First-principles data

Calculations on LaFeSi (P4/nmm) with r2SCAN meta-GGA yield a G-modulus of 31 GPa and a modulus of elasticity of 80 GPa.
Calculations on Ba13Au14As14 (P-3, no. 147) with r2SCAN meta-GGA yield a G-modulus of 31 GPa and a modulus of elasticity of 78 GPa.
Calculations on FeTi3TaO10 (P42nm) with r²SCAN+U yield a G-modulus of 110 GPa and a modulus of elasticity of 285 GPa.
Calculations on Ac2MgSiN4 (Pnma, no. 62) with r²SCAN+rVV10 yield a G-modulus of 56 GPa and a modulus of elasticity of 145 GPa.
With r²SCAN+rVV10, we obtain for HgIn2GaSnP5 (C2, no. 5) a G-modulus of 37 GPa and a modulus of elasticity of 95 GPa.
With r²SCAN+rVV10, we obtain for tetragonal CsN3 (I4/mcm) a G-modulus of 4 GPa and a modulus of elasticity of 12 GPa.
With r2SCAN meta-GGA, we obtain for ZrNiSb (F-43m) a G-modulus of 61 GPa and a modulus of elasticity of 158 GPa.
With r2SCAN meta-GGA, we obtain for Hf5O2N5 (C2/m, no. 12) a G-modulus of 144 GPa and a modulus of elasticity of 364 GPa.
With r2SCAN meta-GGA, we obtain for LiY2Mg10Si (P4/nmm) a G-modulus of 18 GPa and a modulus of elasticity of 49 GPa.
Calculations on SrCaGaTaO6 (Pc) with r2SCAN meta-GGA yield a G-modulus of 93 GPa and a modulus of elasticity of 238 GPa.
Calculations on Ca2FeAlO6 (P21/c, no. 14) with r²SCAN+U yield a G-modulus of 103 GPa and a modulus of elasticity of 259 GPa.
With r²SCAN+rVV10, we obtain for Na2Y2Hg3 (I4/mmm, no. 139) a G-modulus of 14 GPa and a modulus of elasticity of 35 GPa.
With r2SCAN meta-GGA, we obtain for Co21Cu6Al25Ge2 (Cmmm) a G-modulus of 102 GPa and a modulus of elasticity of 255 GPa.
With r²SCAN+rVV10, we obtain for LiVO2(OH)2 (C2/c, no. 15) a G-modulus of 26 GPa and a modulus of elasticity of 67 GPa.
With r²SCAN+U, we obtain for SrLaCrO4 (I4mm) a G-modulus of 89 GPa and a modulus of elasticity of 224 GPa.
Calculations on Rh4Pd2Be5 (Cmmm, no. 65) with r2SCAN meta-GGA yield a G-modulus of 75 GPa and a modulus of elasticity of 200 GPa.